Computed values

Task: estimate the r2SCAN result for the MnNi2Sn2(0001) surface (P-3m1, no. 164).
Answer: surface formation energy 0.78 J m⁻²

Task: estimate the r2SCAN result for the Na3VO4(10-1) surface (P-1, no. 2).
Answer: surface formation energy 0.48 J m⁻²

Task: estimate the r2SCAN+rVV10 result for the NiIn8Se6(230) surface (Pnnm, no. 58) (no spin) (remark: perhaps lowered by a distortion).
Answer: surface formation energy 0.52 J m⁻²

Q: What does r2SCAN give for the CsPt2Se3(0001) surface (R-3m, no. 166)?
A: The surface formation energy is 0.11 J m⁻².

Q: What does r2SCAN give for the Pd3B2(102) surface (Pbcn, no. 60)?
A: The surface formation energy is 1.36 J m⁻².

Task: estimate the r2SCAN+U result for the (10-10) surface of Ca10V6O25 (P-6).
Answer: surface formation energy 0.72 J m⁻²

Q: What does r2SCAN+rVV10 give for the SbAs3Se6(001) surface (P2_1/m, no. 11)?
A: The surface formation energy is 0.20 J m⁻².

Task: estimate the r2SCAN result for the Ti4O(111) surface (Pmmm, no. 47).
Answer: surface formation energy 2.26 J m⁻²

Task: estimate the r2SCAN result for the CsTiO(OH)3(11-20) surface (R-3m, no. 166).
Answer: surface formation energy 0.27 J m⁻²

Q: What does r2SCAN give for the Ca3Lu2Ge5(100) surface (Pnma, no. 62)?
A: The surface formation energy is 1.05 J m⁻².

Task: estimate the r2SCAN result for the Co7Ge(11-1) surface (C2/m, no. 12).
Answer: surface formation energy 2.01 J m⁻²

Task: estimate the r2SCAN result for the (10-12) surface of Cu5Be10Co3Ga2O10 (P3m1) (remark: perhaps lowered by a distortion).
Answer: surface formation energy 1.72 J m⁻²